First-principles data

clean MgO(100) surface, one impact of a neutral 15 eV Ar atom, incident along the normal, on a line that passes 1.09 Å from O at the top and 1.11 Å from Mg at the top, slab at 0 K
functional: r2SCAN molecular dynamics
remark: the total energy wasn't well conserved; one trajectory, not a mean
peak recoil kinetic energy of any single Mg atom in the slab: 3.32 eV
peak recoil kinetic energy of any single O atom in the slab: 2.19 eV